Computed values

HSE06 gives a Si dangling bond with three N back-bonds plus an added F atom near the interface between Si₃N₄ and GaN(11̄00) (5.0 Å from interface 2 on the amorphous Si₃N₄ side) (remark: one site in one model; the site was built around H, so may be tight; a lower structure may be missing; not checked against measurements) a binding energy Eb referenced to an isolated F atom, positive for a bound state, with the defect charge unchanged at 0 of 6.17 eV, a binding energy relative to an isolated F atom (positive if bound) with the Fermi level at the valence band maximum of GaN of 2.57 eV, an Eb vs. free F atom (EF = Ev + Eg/2 in GaN, > 0 if bound) of 4.18 eV and a BE w.r.t. free F atom (positive = bound, EF at GaN CB edge) of 5.78 eV.
optB88-vdW//rev-vdW-DF2 gives the surface reaction MoF₆* + SiI₃* → MoF₅* + SiFI₃* on an Si-terminated (101̄1) slab of hexagonal MoSi₂ (remark: the same calculation in rev-vdW-DF2 missed its lab check; the surface itself rearranges; an adsorbate has partly split; a much lower path may exist; only an estimate, as no saddle converged; further bonds break past the saddle) a barrier height from the separately adsorbed reactants of 1.79 eV.
HSE06 gives Co_Mg in ordered Mg₀.₇₅Cd₀.₂₅Te (P4̄3m) (chemically ordered alloy) (remark: spin-orbit coupling matters here, and is left out; less sure for a partly filled d or f shell; the host's gap may be too narrow; this method missed its lab check) a (0/-) acceptor level above the valence band of 2.28 eV and a (0/-) acceptor level below the conduction band of 0.47 eV.
r²SCAN on r²SCAN+rVV10 geometries gives a surface O atom (bonded to 2 Ti, and to Hf of the adsorbate; level with the adsorbate-free surface's top heavy atom; one of 2 alike) beside intact adsorbed HfCl4 on clean (101) face of TiO₂ in the anatase structure (adsorbed at a surface density of 0.86 × 10¹⁴ per cm²) a Bader charge on O in the ground state of -1.20 e and a Bader atomic charge q(O) in the core-hole final state, hole charge counted of -0.77 e.